Task: estimate the DFT-LDA result for As substituting for Pt in A15 Mo3Pt in Pm-3n (1 in 8) (remark: doubtful: it includes the strain energy of another functional's geometry).
Answer: substitution energy -0.05 eV